Computed values

Calculations on gaseous NiHCp with r²SCAN-D4//ωB97X-D3(BJ) (remark: the singlet is spin-contaminated, so the true gap may be twice this) yield an energy of the singlet state with respect to the triplet state of 28.4 kJ mol⁻¹.

Calculations on gaseous Mo(HCOO)Cl3 with ωB97M-V//ωB97X-D3(BJ) (remark: the singlet is spin-contaminated, so the true gap may be twice this) yield an energy of the singlet state with respect to the triplet state of 35.8 kJ mol⁻¹.

Calculations on gaseous Mo(C2H5)Cl3 with ωB97M-V//ωB97X-D3(BJ) (remark: the singlet is spin-contaminated, so the true gap may be twice this) yield an energy of the singlet state with respect to the triplet state of 40.3 kJ mol⁻¹.

Calculations on gaseous Mo(N(CH3)2)3(SiH3) with ωB97M-V//ωB97X-D3(BJ) (remark: a ground state's spin is unsure) yield an energy of the singlet state with respect to the triplet state of 0.9 kJ mol⁻¹.

With r²SCAN-D4//ωB97X-D3(BJ), we obtain for gaseous Co(N(CH3)2)(CO)3 (remark: a ground state's spin is unsure) an energy of the singlet state with respect to the triplet state of -15.7 kJ mol⁻¹.

With r²SCAN-D4//ωB97X-D3(BJ), we obtain for gaseous NiHCl (remark: the singlet is spin-contaminated, so the true gap may be twice this) an energy of the singlet state with respect to the triplet state of 38.9 kJ mol⁻¹.

Calculations on gaseous Pd(EtCp)2 with PBE0-D3(BJ) (remark: a ground state's spin is unsure) yield an energy of the singlet state above the triplet state of -0.5 kJ mol⁻¹.

Calculations on gaseous CoCp(CO)(py) (py: pyridine) with r²SCAN-D4//PBE0-D3(BJ) (remark: a ground state's spin is unsure) yield an energy of the singlet state above the triplet state of -37.1 kJ mol⁻¹.

Calculations on gaseous WH3Cp with PW6B95-D3(BJ)//ωB97X-D3(BJ) (remark: a ground state's spin is unsure; strong spin-orbit coupling is left out) yield an energy of the singlet state with respect to the triplet state of -13.3 kJ mol⁻¹.

With ωB97M-V//ωB97X-D3(BJ), we obtain for gaseous Mo(SiCl3)Cl3 (remark: the singlet is spin-contaminated, so the true gap may be twice this) an energy of the singlet state with respect to the triplet state of 37.6 kJ mol⁻¹.

Calculations on gaseous IrI3 with r²SCAN-D4//PBE0-D3(BJ) (remark: a ground state's spin is unsure) yield an energy of the singlet state above the triplet state of 12.7 kJ mol⁻¹ and an energy of the quintet relative to the triplet of 13.8 kJ/mol.

With PBE0-D3(BJ), we obtain for gaseous CoCp(CO)(NMe3) (remark: a ground state's spin is unsure) an energy of the singlet state above the triplet state of 17.3 kJ mol⁻¹.